Compound & Space group & Functional & Result \\
\hline
orthorhombic Mn2O3(OH) & Pmc2_1, orthorhombic & DFT (r2SCAN) & density 4.52 g/cm3; ΔE vs. competing phases 3 meV atom⁻¹; atomisation energy per atom 4.71 eV atom⁻¹ \\
orthorhombic Ti2NiP2 & Pmn2_1, orthorhombic & DFT (r2SCAN) & density 5.11 g/cm3; atomisation energy per atom 5.33 eV atom⁻¹; density of states at the Fermi energy 0.393 per eV per atom \\
rhombohedral Y3Pd2 & R-3, rhombohedral & DFT (r2SCAN) & density 6.49 g/cm3; ΔE vs. competing phases 10 meV atom⁻¹; atomisation energy per atom 4.84 eV atom⁻¹; density of states at the Fermi energy 1.04 per eV per atom \\
orthorhombic NaRhGeO4 & Pnma, orthorhombic & DFT (r2SCAN) & density 6.18 g/cm3; ΔE vs. competing phases 28 meV atom⁻¹; atomisation energy per atom 4.66 eV atom⁻¹ \\
tetragonal Li2Ni3H4 & I4/mmm, tetragonal & DFT (r2SCAN) & density 5.23 g/cm3; atomisation energy per atom 3.07 eV atom⁻¹; density of states at the Fermi energy 0.21 per eV per atom \\
monoclinic RbK2LuBr6 & Pc, monoclinic & r²SCAN+rVV10 & density 3.89 g/cm3; ΔE vs. competing phases 8 meV atom⁻¹; atomisation energy per atom 3.66 eV atom⁻¹ \\
rhombohedral Ca3Y4Te9 & R-3m, rhombohedral & r²SCAN+rVV10 & density 5.02 g/cm3; ΔE vs. competing phases 47 meV atom⁻¹; atomisation energy per atom 4.64 eV atom⁻¹ \\
hexagonal Ca2La3Pb3I & P6_3/mcm, hexagonal & DFT-PBE & density 6.94 g/cm3; ΔE vs. competing phases 20 meV atom⁻¹; atomisation energy per atom 3.72 eV atom⁻¹; density of states at the Fermi energy 0.26 per eV per atom \\
tetragonal LiCuSe & P4/nmm, tetragonal & DFT (r2SCAN) & density 4.99 g/cm3; ΔE vs. competing phases 80 meV atom⁻¹; atomisation energy per atom 3.38 eV atom⁻¹ \\
Ba3AgFeS5 & P-1 & r²SCAN+rVV10 & density 4.58 g/cm3; ΔE vs. competing phases 43 meV atom⁻¹; atomisation energy per atom 4.65 eV atom⁻¹ \\
orthorhombic CeCoGe2 & Cmcm, orthorhombic & DFT (r2SCAN) & density 7.72 g/cm3; ΔE vs. competing phases -19 meV atom⁻¹; atomisation energy per atom 4.75 eV atom⁻¹; density of states at the Fermi energy 0.83 per eV per atom \\
cubic Rb3YCl6 & Fm-3m, cubic & r²SCAN+rVV10 & density 2.59 g/cm3; ΔE vs. competing phases 93 meV atom⁻¹; atomisation energy per atom 3.90 eV atom⁻¹ \\